Task: estimate the PET-OMat-S (machine-learned potential) result for TiO2(B) [C2/m] ((001) biaxial strain, ε = +1.6%).
Answer: energy relative to the unstrained cell 6.284 meV/atom and mean in-plane stress, positive in tension 5.024 GPa

Task: estimate the DFT-PBE result for hexagonal CsMgCl3 (ε_biax = +1% in the (0001) plane, all other strains zero).
Answer: energy relative to the unstrained cell 0.300 meV/atom and mean in-plane stress, positive in tension 0.286 GPa

Q: What does vdW-DF-cx give for AuHgPb8 [C222] ((010) biaxial strain, ε = -3%) (remark: doubtful: it includes the strain energy of another functional's geometry)?
A: The energy relative to the unstrained cell is -4.555 meV/atom.

Q: What does DFT-PBEsol give for Ba2SrTi3O9 [Cmmm] (ε_biax = +2% in the (001) plane, all other strains zero)?
A: The energy relative to the unstrained cell is 11.82 meV/atom and the mean in-plane stress, positive in tension is 7.705 GPa.

Q: What does DFT-PBEsol give for Ga3AlSb2As2 [Pmm2] (ε_biax = +3% in the (100) plane, all other strains zero)?
A: The energy relative to the unstrained cell is 18.59 meV/atom and the mean in-plane stress, positive in tension is 3.718 GPa.

Q: What does MACE-MPA-0 (machine-learned potential) give for stannite-type Cu2ZnSnSe4 ((110) biaxial strain, ε = -0.8%)?
A: The energy relative to the unstrained cell is 0.920 meV/atom and the mean in-plane stress, positive in tension is -0.775 GPa.

Q: What does DFT-PBE give for a two-dimensional (2D) nanosheet of AgPb4O4Cl (+0.5% in-plane biaxial strain)?
A: The energy relative to the unstrained cell is 0.134 meV/atom and the mean in-plane stress, positive in tension is 0.192 N/m.

Task: estimate the PET-MAD-S 1.6 (machine-learned potential) result for VMoCo2Si2 [Pmn21] ((001) biaxial strain, ε = +0.75%).
Answer: energy relative to the unstrained cell 1.727 meV/atom and mean in-plane stress, positive in tension 3.038 GPa